## reaction ZrCp2Cl2* + AlCl2* → ZrCp2Cl* + AlCl3* on Al-terminated D023-ZrAl3(110)
harmonic transition-state theory on optB88-vdW//rev-vdW-DF2 results
remark: the same calculation in rev-vdW-DF2 missed its lab check on barriers; a lower minimum lies just before the saddle
log10 k_fwd (s⁻¹ per site, unit coverages) at 200 °C: 13.0
log10 k_fwd (s⁻¹ per site, unit coverages) at 300 °C: 13.1
log10 k_fwd (s⁻¹ per site, unit coverages) at 400 °C: 13.1

## H atom transfer from adsorbed CH2OH to the Al-terminated NiAl(100) surface, leaving HCHO*
harmonic transition-state theory on RPBE//rev-vdW-DF2 results
log₁₀ of the forward rate constant kf (s⁻¹) at 200 °C: 9.0
log₁₀ of the forward rate constant kf (s⁻¹) at 300 °C: 9.7
log₁₀ of the forward rate constant kf (s⁻¹) at 400 °C: 10.1
base-10 logarithm of the per-site reverse rate constant in s⁻¹ at 300 °C and unit coverages: 1.6

## the reaction Al(N(CH3)2)3* → Al(N(CH3)2)2* + N(CH3)2* on Al-terminated Ni2Al3(10-11)
harmonic transition-state theory on optB88-vdW//rev-vdW-DF2 results
remark: the same calculation in rev-vdW-DF2 missed its lab check on barriers
log₁₀ of the forward rate constant kf (s⁻¹) at 200 °C: 3.7
log₁₀ of the forward rate constant kf (s⁻¹) at 300 °C: 5.4
log₁₀ of the forward rate constant kf (s⁻¹) at 400 °C: 6.5
base-10 logarithm of the per-site reverse rate constant in s⁻¹ at 300 °C and unit coverages: 5.1
log10 of the fraction of gas-phase collisions with the surface that lead to reaction at 300 °C: 0.0

## Cl loss from WOCl4* to give WOCl3* and Cl* on the Si-terminated (112) facet of tetragonal-phase WSi2 already carrying 12.1 O adatoms per nm², supercell area of 1.24 nm²
harmonic transition-state theory on optB88-vdW//rev-vdW-DF2 results
remark: the same calculation in rev-vdW-DF2 missed its lab check on clean surfaces' barriers; the surface itself rearranges; it may split as it lands; the barrier may be far too high, as the path may not begin at the reactant's lowest pose; the layer rearranges into a higher form than its reference, and a lower one may exist; may include a further rebuilding of the surface; a lower path, on which other bonds change too, may exist
log₁₀ of the forward rate constant kf (s⁻¹) at 200 °C: -6.8
log₁₀ of the forward rate constant kf (s⁻¹) at 300 °C: -3.6
log₁₀ of the forward rate constant kf (s⁻¹) at 400 °C: -1.3

## reaction Ru(hfac)2(CO)2* → Ru(CF3C(O)CC(CF3)O)(hfac)(CO)2* + H* on Ru(0001) precovered with 5.0 O per nm², 1.59 nm² cell, hfac: hexafluoroacetylacetonate
harmonic transition-state theory on r2SCAN+rVV10//rev-vdW-DF2 results
remark: the same calculation in rev-vdW-DF2 missed its lab check on clean surfaces' barriers; the barrier may be too high, as the path starts above the reactants' lowest state; may be too fast, as any rise to the separated fragments isn't counted
log₁₀ of the forward rate constant kf (s⁻¹) at 200 °C: 0.5
log₁₀ of the forward rate constant kf (s⁻¹) at 300 °C: 2.5
log₁₀ of the forward rate constant kf (s⁻¹) at 400 °C: 4.0

## SiI3N(C(CH3)(NCH(CH3)2))(CH(CH3)2)* → iPr-amd* + SiI3* on the Co/Si-terminated CoSi2(110) surface, iPr-amd: N,N'-diisopropylacetamidinate
harmonic transition-state theory on rev-vdW-DF2 results
remark: this method missed its lab check on barriers; a lower, chelated state may have been missed
log₁₀ of the forward rate constant kf (s⁻¹) at 200 °C: 0.1
log₁₀ of the forward rate constant kf (s⁻¹) at 300 °C: 2.3
log₁₀ of the forward rate constant kf (s⁻¹) at 400 °C: 3.8

## bond scission in Ni(PF3)3* to give Ni(PF3)2* and PF3* on NiSi(010) with a mixed Ni–Si termination (axis convention b < a < c)
harmonic transition-state theory on r2SCAN+rVV10//rev-vdW-DF2 results
remark: the same calculation in rev-vdW-DF2 missed its lab check on barriers; the surface itself rearranges
log₁₀ of the forward rate constant kf (s⁻¹) at 200 °C: 11.4
log₁₀ of the forward rate constant kf (s⁻¹) at 300 °C: 11.5
log₁₀ of the forward rate constant kf (s⁻¹) at 400 °C: 11.6

## the reaction Al(N(CH3)2)3Cl* → Al(N(CH3)2)2Cl* + N(CH3)2* on Al/Ru-terminated RuAl(110)
harmonic transition-state theory on optB88-vdW//rev-vdW-DF2 results
remark: the same calculation in rev-vdW-DF2 missed its lab check on barriers
log₁₀ of the forward rate constant kf (s⁻¹) at 200 °C: 8.1
log₁₀ of the forward rate constant kf (s⁻¹) at 300 °C: 8.8
log₁₀ of the forward rate constant kf (s⁻¹) at 400 °C: 9.4
base-10 logarithm of the per-site reverse rate constant in s⁻¹ at 300 °C and unit coverages: 4.5

## H loss from SiH3N(CH3)2* to give SiH2N(CH3)2* and H* on the Si-terminated (112) facet of tetragonal-phase MoSi2 already carrying 5.6 I adatoms per nm², supercell area of 1.24 nm²
harmonic transition-state theory on RPBE//rev-vdW-DF2 results
remark: the surface itself rearranges; the layer rearranges into a higher form than its reference, and a lower one may exist; the search may have missed a lower arrangement of the layer; may be too fast, as any rise to the separated fragments isn't counted; the reactant is unbound in this method, so this means little
log₁₀ of the forward rate constant kf (s⁻¹) at 200 °C: 7.8
log₁₀ of the forward rate constant kf (s⁻¹) at 300 °C: 8.6
log₁₀ of the forward rate constant kf (s⁻¹) at 400 °C: 9.2

## surface reaction Pt(CH3)2(CO)2* → Pt(CH2)(CH3)(CO)2* + H* over PtSi(011), Si-terminated, axes b < a < c, with a preadsorbed Pt density of 17.7 per nm², supercell area of 1.58 nm²
harmonic transition-state theory on optB88-vdW//rev-vdW-DF2 results
remark: the same calculation in rev-vdW-DF2 missed its lab check on clean surfaces' barriers; an adsorbed state may be short-lived; it may split as it lands; the surface itself rearranges; only an estimate, as no saddle converged; may be too fast, as any rise to the separated fragments isn't counted
log₁₀ of the forward rate constant kf (s⁻¹) at 200 °C: 6.8
log₁₀ of the forward rate constant kf (s⁻¹) at 300 °C: 7.8
log₁₀ of the forward rate constant kf (s⁻¹) at 400 °C: 8.5

## elementary step cyclo[C(CH2)CCCHCH(O)]* + O* -> cyclo[C(CH)CCCHCH(O)]* + OH* on the Ir(100) surface
harmonic transition-state theory on r2SCAN+rVV10//rev-vdW-DF2 results
remark: the same calculation in rev-vdW-DF2 missed its lab check on barriers
log10 k_fwd (s⁻¹ per site, unit coverages) at 200 °C: 1.2
log10 k_fwd (s⁻¹ per site, unit coverages) at 300 °C: 3.2
log10 k_fwd (s⁻¹ per site, unit coverages) at 400 °C: 4.6
base-10 logarithm of the per-site reverse rate constant in s⁻¹ at 300 °C and unit coverages: 4.4

## reaction Mo((CH3)3CN)2(N(CH3)2)2* → Mo(CH3C(CH2)(CH3)N)((CH3)3CN)(N(CH3)2)2* + H* on Mo(321) precovered with 1.8 (CH3)3CN per nm², supercell area of 1.67 nm²
harmonic transition-state theory on rev-vdW-DF2 results
remark: this method missed its lab check on clean surfaces' barriers; it may split as it lands; may be too fast, as any rise to the separated fragments isn't counted
log₁₀ of the forward rate constant kf (s⁻¹) at 200 °C: 8.8
log₁₀ of the forward rate constant kf (s⁻¹) at 300 °C: 9.4
log₁₀ of the forward rate constant kf (s⁻¹) at 400 °C: 9.7

## decomposition of adsorbed Rh(CH2CHCH2)(CO)2 to adsorbed Rh(CH2CHCH2)(CO) and adsorbed CO on Rh(111) with 7.9 preadsorbed O atoms per nm², supercell area of 1.01 nm²
harmonic transition-state theory on rev-vdW-DF2 results
remark: this method missed its lab check on clean surfaces' barriers; the layer rearranges into a higher form than its reference, and a lower one may exist; the saddle has no imaginary mode on a rigid slab; the search may have missed a lower arrangement of the layer; may be too fast, as any rise to the separated fragments isn't counted
log₁₀ of the forward rate constant kf (s⁻¹) at 200 °C: 7.3
log₁₀ of the forward rate constant kf (s⁻¹) at 300 °C: 8.3
log₁₀ of the forward rate constant kf (s⁻¹) at 400 °C: 9.0

## the reaction HfHNF* → HfNF* + H* on Hf/N-terminated HfN(100)
harmonic transition-state theory on RPBE//rev-vdW-DF2 results
log₁₀ of the forward rate constant kf (s⁻¹) at 200 °C: 3.4
log₁₀ of the forward rate constant kf (s⁻¹) at 300 °C: 5.2
log₁₀ of the forward rate constant kf (s⁻¹) at 400 °C: 6.4
base-10 logarithm of the per-site reverse rate constant in s⁻¹ at 300 °C and unit coverages: 8.5

## the reaction Al(N(CH3)2)2(EtCp)* → Al(N(CH3)2)(EtCp)* + N(CH3)2* on Al/Co-terminated CoAl(110)
harmonic transition-state theory on r2SCAN+rVV10//rev-vdW-DF2 results
remark: the same calculation in rev-vdW-DF2 missed its lab check on barriers; an adsorbate's ring lies on the surface, and has nearly left its metal; the slab's lower magnetic state isn't used
log₁₀ of the forward rate constant kf (s⁻¹) at 200 °C: 2.2
log₁₀ of the forward rate constant kf (s⁻¹) at 300 °C: 4.0
log₁₀ of the forward rate constant kf (s⁻¹) at 400 °C: 5.2
base-10 logarithm of the per-site reverse rate constant in s⁻¹ at 300 °C and unit coverages: 2.4

## reaction Si2Cl6* → 2 SiCl3* on Si-terminated C54-TiSi2(111) precovered with 3.3 (Cp) per nm², supercell area of 1.82 nm²
harmonic transition-state theory on rev-vdW-DF2 results
remark: this method missed its lab check on clean surfaces' barriers; only an estimate, as no saddle converged; may be too fast, as any rise to the separated fragments isn't counted
log₁₀ of the forward rate constant kf (s⁻¹) at 200 °C: -9.1
log₁₀ of the forward rate constant kf (s⁻¹) at 300 °C: -4.9
log₁₀ of the forward rate constant kf (s⁻¹) at 400 °C: -2.0
log10 of the probability of reaction per impinging gas molecule at 300 °C, provided the layer does not block it: -17.4

## surface reaction Al(CH3)3I* + Cu* → Al(CH3)2I* + Cu(CH3)* on η2-CuAl(001) (setting b < c < a) with a mixed Al/Cu surface termination
harmonic transition-state theory on optB88-vdW//rev-vdW-DF2 results
remark: the same calculation in rev-vdW-DF2 missed its lab check on barriers; the barrier may be too low, as DFT didn't follow the whole path
log10 k_fwd (s⁻¹ per site, unit coverages) at 200 °C: 8.3
log10 k_fwd (s⁻¹ per site, unit coverages) at 300 °C: 9.2
log10 k_fwd (s⁻¹ per site, unit coverages) at 400 °C: 9.8
base-10 logarithm of the per-site reverse rate constant in s⁻¹ at 300 °C and unit coverages: 2.9

## Cl-transfer step from adsorbed SiCl4 to the Ni(111) surface, SiCl4* → SiCl3* + Cl*
harmonic transition-state theory on RPBE//rev-vdW-DF2 results
remark: the reactant is unbound in this method, so this means little
log₁₀ of the forward rate constant kf (s⁻¹) at 200 °C: 3.1
log₁₀ of the forward rate constant kf (s⁻¹) at 300 °C: 4.7
log₁₀ of the forward rate constant kf (s⁻¹) at 400 °C: 5.9

## reaction Ti(CH3)2Cp2* → Ti(CH3)2(Cp)* + (Cp)* on N/Ti-terminated TiN(100)
harmonic transition-state theory on rev-vdW-DF2 results
remark: this method missed its lab check on barriers; DFT didn't follow the whole path
log₁₀ of the forward rate constant kf (s⁻¹) at 200 °C: 0.2
log₁₀ of the forward rate constant kf (s⁻¹) at 300 °C: 2.4
log₁₀ of the forward rate constant kf (s⁻¹) at 400 °C: 4.0
base-10 logarithm of the per-site reverse rate constant in s⁻¹ at 300 °C and unit coverages: -8.1
log10 of the fraction of gas-phase collisions with the surface that lead to reaction at 300 °C: -7.6

## SiH3N(CH3)2* → SiH2N(CH3)2* + H* reaction on PF3-precovered (3.1 PF3/nm²) RuSi(110) of CsCl type with Ru/Si termination, supercell area of 0.97 nm²
harmonic transition-state theory on optB88-vdW//rev-vdW-DF2 results
remark: the same calculation in rev-vdW-DF2 missed its lab check on clean surfaces' barriers; may be too fast, as any rise to the separated fragments isn't counted
log₁₀ of the forward rate constant kf (s⁻¹) at 200 °C: 11.3
log₁₀ of the forward rate constant kf (s⁻¹) at 300 °C: 11.7
log₁₀ of the forward rate constant kf (s⁻¹) at 400 °C: 12.0
log10 of the probability of reaction per impinging gas molecule at 300 °C, provided the layer does not block it: 0.0

## cyclo[C(CH3)(SiI2)CHCHCHCH]* splitting into cyclo[C(CH3)(SiI)CHCHCHCH]* and I* on Si-terminated HfSi(210) (lattice axes b < c < a)
harmonic transition-state theory on RPBE//rev-vdW-DF2 results
log₁₀ of the forward rate constant kf (s⁻¹) at 200 °C: 13.0
log₁₀ of the forward rate constant kf (s⁻¹) at 300 °C: 13.1
log₁₀ of the forward rate constant kf (s⁻¹) at 400 °C: 13.1
base-10 logarithm of the per-site reverse rate constant in s⁻¹ at 300 °C and unit coverages: 5.8

## reaction Al(CH3CH(CH2)CH3)2(Cp)* → Al(CH3CH(CH2)CH3)(Cp)* + CH3CH(CH2)CH3* on Al/Cu-terminated θ-CuAl2(101)
harmonic transition-state theory on RPBE//rev-vdW-DF2 results
remark: the reactant is unbound in this method, so this means little
log₁₀ of the forward rate constant kf (s⁻¹) at 200 °C: 6.3
log₁₀ of the forward rate constant kf (s⁻¹) at 300 °C: 7.3
log₁₀ of the forward rate constant kf (s⁻¹) at 400 °C: 8.0

## N(CH3)3 loss from AlH2(N(CH3)3)* to give AlH2* + N(CH3)3* on platinum (111)
harmonic transition-state theory on RPBE//rev-vdW-DF2 results
remark: a pose with a barely broken bond is lower; the path may rise further; only an estimate, as no saddle converged; further bonds break past the saddle
log₁₀ of the forward rate constant kf (s⁻¹) at 200 °C: 7.6
log₁₀ of the forward rate constant kf (s⁻¹) at 300 °C: 8.4
log₁₀ of the forward rate constant kf (s⁻¹) at 400 °C: 9.0

## SiH2Cl2* dissociation to SiH2Cl* + Cl* on the Co/Si termination of CoSi(100), Cp-precovered at 1.9 nm⁻², supercell area of 1.56 nm²
harmonic transition-state theory on RPBE//rev-vdW-DF2 results
remark: the barrier may be too high, as the path starts above the reactants' lowest state
log₁₀ of the forward rate constant kf (s⁻¹) at 200 °C: 7.5
log₁₀ of the forward rate constant kf (s⁻¹) at 300 °C: 8.5
log₁₀ of the forward rate constant kf (s⁻¹) at 400 °C: 9.1
base-10 logarithm of the per-site reverse rate constant in s⁻¹ at 300 °C and unit coverages: 7.7
log10 of the probability of reaction per impinging gas molecule at 300 °C, provided the layer does not block it: -2.2

## surface reaction Ti(CH3)Cl3* + H* ⟶ Ti(CH3)Cl2* + HCl* on the Si/Ti-terminated Ti5Si3(0001) slab
harmonic transition-state theory on r2SCAN+rVV10//rev-vdW-DF2 results
remark: the same calculation in rev-vdW-DF2 missed its lab check on barriers; run without spin, with rev-vdW-DF2's change with spin added; the program warned about an electronic state; probably too high; no saddle, and the path may rise further
log10 k_fwd (s⁻¹ per site, unit coverages) at 200 °C: -23.6
log10 k_fwd (s⁻¹ per site, unit coverages) at 300 °C: -17.1
log10 k_fwd (s⁻¹ per site, unit coverages) at 400 °C: -12.6
base-10 logarithm of the per-site reverse rate constant in s⁻¹ at 300 °C and unit coverages: -2.3

## Br atom transfer from adsorbed MoBr3 to the Si-terminated Mo5Si3(110) surface, leaving MoBr2*
harmonic transition-state theory on r2SCAN+rVV10//rev-vdW-DF2 results
remark: the same calculation in rev-vdW-DF2 missed its lab check on barriers
log₁₀ of the forward rate constant kf (s⁻¹) at 200 °C: 7.4
log₁₀ of the forward rate constant kf (s⁻¹) at 300 °C: 8.2
log₁₀ of the forward rate constant kf (s⁻¹) at 400 °C: 8.8
base-10 logarithm of the per-site reverse rate constant in s⁻¹ at 300 °C and unit coverages: 5.0

## SiH2F* scission to SiH2* + F* on Si-terminated ZrSi2 (021) (axis convention c < a < b)
harmonic transition-state theory on rev-vdW-DF2 results
remark: this method missed its lab check on barriers
log₁₀ of the forward rate constant kf (s⁻¹) at 200 °C: 4.9
log₁₀ of the forward rate constant kf (s⁻¹) at 300 °C: 6.2
log₁₀ of the forward rate constant kf (s⁻¹) at 400 °C: 7.1
base-10 logarithm of the per-site reverse rate constant in s⁻¹ at 300 °C and unit coverages: 5.0

## AlH(CH3)2(ad) → Al(CH3)2(ad) + H(ad) on Al/Rh-terminated RhAl(110) precovered with CH3 at 7.9 × 10¹⁴ cm⁻², supercell area of 1.01 nm²
harmonic transition-state theory on r2SCAN+rVV10//rev-vdW-DF2 results
remark: the same calculation in rev-vdW-DF2 missed its lab check on clean surfaces' barriers; the surface itself rearranges; the layer rearranges into a higher form than its reference, and a lower one may exist
log₁₀ of the forward rate constant kf (s⁻¹) at 200 °C: 10.2
log₁₀ of the forward rate constant kf (s⁻¹) at 300 °C: 10.3
log₁₀ of the forward rate constant kf (s⁻¹) at 400 °C: 10.3
base-10 logarithm of the per-site reverse rate constant in s⁻¹ at 300 °C and unit coverages: 4.5